Relaxed structures from a DFT study of adsorbed atomic P on the (111) surface of Cu (Fm-3m); unreconstructed, with the A step (close-packed, with a square microfacet), on the vicinal (557) surface with terraces 12.4 Å wide, one P per 7.6 Å of step

They can include metastable forms, forms that only their symmetry keeps from distorting, and reference structures, such as a clean host or a free molecule. Many lattices were held, and may come from another functional.

A slab (84 Cu and 1 P atoms), relaxed in PBEsol with the first 42 atoms held:
85
Lattice="7.5721 0 0 3.786 12.5568 0 0 0 23.7" pbc="T T F"
Cu 3.155 8.561 5.507
Cu 5.679 8.561 5.507
Cu 8.203 8.561 5.507
Cu 4.417 10.718 5.866
Cu 6.941 10.718 5.866
Cu 9.465 10.718 5.866
Cu 1.893 0.317 6.224
Cu 4.417 0.317 6.224
Cu 6.941 0.317 6.224
Cu 3.155 2.473 6.583
Cu 5.679 2.473 6.583
Cu 8.203 2.473 6.583
Cu 1.893 4.63 6.942
Cu 4.417 4.63 6.942
Cu 6.941 4.63 6.942
Cu 3.155 6.786 7.301
Cu 5.679 6.786 7.301
Cu 8.203 6.786 7.301
Cu 4.417 8.942 7.659
Cu 6.941 8.942 7.659
Cu 9.465 8.942 7.659
Cu 5.679 11.098 8.018
Cu 8.203 11.098 8.018
Cu 10.727 11.098 8.018
Cu 0.631 0.698 8.377
Cu 3.155 0.698 8.377
Cu 5.679 0.698 8.377
Cu 1.893 2.854 8.736
Cu 4.417 2.854 8.736
Cu 6.941 2.854 8.736
Cu 3.155 5.01 9.094
Cu 5.679 5.01 9.094
Cu 8.203 5.01 9.094
Cu 4.417 7.166 9.453
Cu 6.941 7.166 9.453
Cu 9.465 7.166 9.453
Cu 3.155 9.322 9.812
Cu 5.679 9.322 9.812
Cu 8.203 9.322 9.812
Cu 4.417 11.479 10.171
Cu 6.941 11.479 10.171
Cu 9.465 11.479 10.171
Cu 1.893 1.073 10.511
Cu 4.417 1.081 10.506
Cu 6.941 1.081 10.506
Cu 3.155 3.238 10.866
Cu 5.679 3.232 10.869
Cu 8.203 3.238 10.866
Cu 1.893 5.404 11.245
Cu 4.42 5.402 11.237
Cu 6.938 5.402 11.237
Cu 3.154 7.541 11.606
Cu 5.679 7.547 11.632
Cu 8.204 7.541 11.606
Cu 4.417 9.704 11.945
Cu 6.941 9.704 11.945
Cu 9.465 9.703 11.949
Cu 5.679 11.859 12.305
Cu 8.2 11.861 12.3
Cu 10.73 11.861 12.3
Cu 0.63 1.466 12.642
Cu 3.156 1.466 12.642
Cu 5.679 1.448 12.652
Cu 1.893 3.64 12.989
Cu 4.421 3.644 12.986
Cu 6.938 3.644 12.986
Cu 3.164 5.786 13.423
Cu 5.679 5.807 13.436
Cu 8.194 5.786 13.423
Cu 9.465 7.885 13.755
Cu 4.419 7.952 13.762
Cu 6.939 7.952 13.762
Cu 3.221 10.126 14.113
Cu 5.679 10.114 14.069
Cu 8.137 10.126 14.113
Cu 4.429 12.259 14.426
Cu 6.929 12.259 14.426
Cu 9.465 12.224 14.455
Cu 1.893 1.813 14.774
Cu 4.421 1.802 14.772
Cu 6.937 1.802 14.772
Cu 3.16 3.905 15.045
Cu 5.679 3.912 15.045
Cu 8.199 3.905 15.045
P 9.465 9.152 15.566

A slab (84 Cu and 1 P atoms), relaxed in PBEsol with the first 42 atoms held:
85
Lattice="7.5721 0 0 3.786 12.5568 0 0 0 23.7" pbc="T T F"
Cu 3.155 8.561 5.507
Cu 5.679 8.561 5.507
Cu 8.203 8.561 5.507
Cu 4.417 10.718 5.866
Cu 6.941 10.718 5.866
Cu 9.465 10.718 5.866
Cu 1.893 0.317 6.224
Cu 4.417 0.317 6.224
Cu 6.941 0.317 6.224
Cu 3.155 2.473 6.583
Cu 5.679 2.473 6.583
Cu 8.203 2.473 6.583
Cu 1.893 4.63 6.942
Cu 4.417 4.63 6.942
Cu 6.941 4.63 6.942
Cu 3.155 6.786 7.301
Cu 5.679 6.786 7.301
Cu 8.203 6.786 7.301
Cu 4.417 8.942 7.659
Cu 6.941 8.942 7.659
Cu 9.465 8.942 7.659
Cu 5.679 11.098 8.018
Cu 8.203 11.098 8.018
Cu 10.727 11.098 8.018
Cu 0.631 0.698 8.377
Cu 3.155 0.698 8.377
Cu 5.679 0.698 8.377
Cu 1.893 2.854 8.736
Cu 4.417 2.854 8.736
Cu 6.941 2.854 8.736
Cu 3.155 5.01 9.094
Cu 5.679 5.01 9.094
Cu 8.203 5.01 9.094
Cu 4.417 7.166 9.453
Cu 6.941 7.166 9.453
Cu 9.465 7.166 9.453
Cu 3.155 9.322 9.812
Cu 5.679 9.322 9.812
Cu 8.203 9.322 9.812
Cu 4.417 11.479 10.171
Cu 6.941 11.479 10.171
Cu 9.465 11.479 10.171
Cu 1.893 1.077 10.512
Cu 4.416 1.079 10.511
Cu 6.942 1.079 10.511
Cu 3.155 3.24 10.865
Cu 5.679 3.235 10.864
Cu 8.203 3.24 10.865
Cu 1.893 5.404 11.235
Cu 4.416 5.399 11.229
Cu 6.942 5.399 11.229
Cu 5.679 7.537 11.615
Cu 3.149 7.555 11.605
Cu 8.209 7.555 11.605
Cu 4.417 9.707 11.955
Cu 6.941 9.707 11.955
Cu 9.465 9.677 11.984
Cu 5.679 11.869 12.303
Cu 8.203 11.867 12.302
Cu 10.727 11.867 12.302
Cu 0.634 1.473 12.65
Cu 3.152 1.473 12.65
Cu 5.679 1.466 12.645
Cu 1.893 3.644 12.982
Cu 4.414 3.636 12.991
Cu 6.944 3.636 12.991
Cu 3.224 5.821 13.382
Cu 5.679 5.8 13.407
Cu 8.134 5.821 13.382
Cu 4.43 7.984 13.738
Cu 6.928 7.984 13.738
Cu 9.465 7.907 13.881
Cu 3.152 10.103 14.087
Cu 5.679 10.118 14.088
Cu 8.206 10.103 14.087
Cu 4.416 12.245 14.431
Cu 6.942 12.245 14.431
Cu 9.465 12.248 14.428
Cu 1.893 1.839 14.772
Cu 4.401 1.83 14.77
Cu 6.957 1.83 14.77
Cu 5.679 3.91 15.049
Cu 3.17 3.994 15.102
Cu 8.189 3.994 15.102
P 1.893 5.908 15.229

A slab (84 Cu and 1 P atoms), relaxed in PBEsol with the first 42 atoms held:
85
Lattice="7.5721 0 0 3.786 12.5568 0 0 0 23.7" pbc="T T F"
Cu 3.155 8.561 5.507
Cu 5.679 8.561 5.507
Cu 8.203 8.561 5.507
Cu 4.417 10.718 5.866
Cu 6.941 10.718 5.866
Cu 9.465 10.718 5.866
Cu 1.893 0.317 6.224
Cu 4.417 0.317 6.224
Cu 6.941 0.317 6.224
Cu 3.155 2.473 6.583
Cu 5.679 2.473 6.583
Cu 8.203 2.473 6.583
Cu 1.893 4.63 6.942
Cu 4.417 4.63 6.942
Cu 6.941 4.63 6.942
Cu 3.155 6.786 7.301
Cu 5.679 6.786 7.301
Cu 8.203 6.786 7.301
Cu 4.417 8.942 7.659
Cu 6.941 8.942 7.659
Cu 9.465 8.942 7.659
Cu 5.679 11.098 8.018
Cu 8.203 11.098 8.018
Cu 10.727 11.098 8.018
Cu 0.631 0.698 8.377
Cu 3.155 0.698 8.377
Cu 5.679 0.698 8.377
Cu 1.893 2.854 8.736
Cu 4.417 2.854 8.736
Cu 6.941 2.854 8.736
Cu 3.155 5.01 9.094
Cu 5.679 5.01 9.094
Cu 8.203 5.01 9.094
Cu 4.417 7.166 9.453
Cu 6.941 7.166 9.453
Cu 9.465 7.166 9.453
Cu 3.155 9.322 9.812
Cu 5.679 9.322 9.812
Cu 8.203 9.322 9.812
Cu 4.417 11.479 10.171
Cu 6.941 11.479 10.171
Cu 9.465 11.479 10.171
Cu 1.893 1.08 10.509
Cu 4.421 1.08 10.516
Cu 6.937 1.08 10.516
Cu 3.158 3.236 10.872
Cu 5.679 3.236 10.865
Cu 8.2 3.236 10.872
Cu 1.893 5.401 11.24
Cu 4.418 5.401 11.238
Cu 6.94 5.401 11.238
Cu 5.679 7.541 11.607
Cu 3.156 7.55 11.6
Cu 8.202 7.55 11.6
Cu 4.419 9.708 11.95
Cu 6.939 9.708 11.95
Cu 9.465 9.71 11.946
Cu 5.679 11.873 12.305
Cu 8.206 11.87 12.299
Cu 10.724 11.87 12.299
Cu 0.633 1.469 12.65
Cu 3.153 1.469 12.65
Cu 5.679 1.485 12.678
Cu 1.893 3.648 12.998
Cu 4.414 3.658 12.995
Cu 6.944 3.658 12.995
Cu 3.161 5.82 13.411
Cu 5.679 5.812 13.444
Cu 8.197 5.82 13.411
Cu 4.417 7.957 13.733
Cu 6.941 7.957 13.733
Cu 9.465 7.952 13.724
Cu 3.147 10.083 14.078
Cu 5.679 10.077 14.082
Cu 8.211 10.083 14.078
Cu 4.403 12.189 14.412
Cu 6.955 12.189 14.412
Cu 9.465 12.235 14.425
Cu 1.893 1.689 14.795
Cu 4.406 1.813 14.803
Cu 6.952 1.813 14.803
Cu 5.679 3.936 15.046
Cu 3.199 4.005 15.093
Cu 8.159 4.005 15.093
P 1.893 2.999 16.541

A slab (84 Cu and 1 P atoms), relaxed in PBEsol with the first 42 atoms held:
85
Lattice="7.5721 0 0 3.786 12.5568 0 0 0 23.7" pbc="T T F"
Cu 3.155 8.561 5.507
Cu 5.679 8.561 5.507
Cu 8.203 8.561 5.507
Cu 4.417 10.718 5.866
Cu 6.941 10.718 5.866
Cu 9.465 10.718 5.866
Cu 1.893 0.317 6.224
Cu 4.417 0.317 6.224
Cu 6.941 0.317 6.224
Cu 3.155 2.473 6.583
Cu 5.679 2.473 6.583
Cu 8.203 2.473 6.583
Cu 1.893 4.63 6.942
Cu 4.417 4.63 6.942
Cu 6.941 4.63 6.942
Cu 3.155 6.786 7.301
Cu 5.679 6.786 7.301
Cu 8.203 6.786 7.301
Cu 4.417 8.942 7.659
Cu 6.941 8.942 7.659
Cu 9.465 8.942 7.659
Cu 5.679 11.098 8.018
Cu 8.203 11.098 8.018
Cu 10.727 11.098 8.018
Cu 0.631 0.698 8.377
Cu 3.155 0.698 8.377
Cu 5.679 0.698 8.377
Cu 1.893 2.854 8.736
Cu 4.417 2.854 8.736
Cu 6.941 2.854 8.736
Cu 3.155 5.01 9.094
Cu 5.679 5.01 9.094
Cu 8.203 5.01 9.094
Cu 4.417 7.166 9.453
Cu 6.941 7.166 9.453
Cu 9.465 7.166 9.453
Cu 3.155 9.322 9.812
Cu 5.679 9.322 9.812
Cu 8.203 9.322 9.812
Cu 4.417 11.479 10.171
Cu 6.941 11.479 10.171
Cu 9.465 11.479 10.171
Cu 1.893 1.074 10.511
Cu 4.417 1.072 10.513
Cu 6.941 1.074 10.511
Cu 3.155 3.229 10.866
Cu 5.679 3.229 10.866
Cu 8.203 3.234 10.863
Cu 1.897 5.393 11.237
Cu 4.417 5.395 11.236
Cu 6.938 5.393 11.237
Cu 3.162 7.54 11.617
Cu 5.672 7.54 11.617
Cu 8.203 7.529 11.598
Cu 4.417 9.702 11.947
Cu 6.94 9.692 11.937
Cu 9.466 9.692 11.937
Cu 5.673 11.849 12.306
Cu 8.203 11.844 12.319
Cu 10.733 11.849 12.306
Cu 0.631 1.451 12.647
Cu 3.153 1.443 12.651
Cu 5.681 1.443 12.651
Cu 1.896 3.639 12.987
Cu 4.417 3.635 12.984
Cu 6.939 3.639 12.987
Cu 3.161 5.799 13.431
Cu 5.673 5.799 13.431
Cu 8.203 5.785 13.423
Cu 6.955 7.916 13.724
Cu 9.451 7.916 13.724
Cu 4.417 7.948 13.773
Cu 3.084 10.038 14.093
Cu 5.75 10.038 14.093
Cu 8.203 10.065 14.063
Cu 6.942 12.217 14.452
Cu 9.464 12.217 14.452
Cu 4.417 12.28 14.483
Cu 1.899 1.819 14.767
Cu 4.417 1.794 14.774
Cu 6.935 1.819 14.767
Cu 3.159 3.909 15.046
Cu 5.675 3.909 15.046
Cu 8.203 3.916 15.048
P 4.417 10.49 15.781
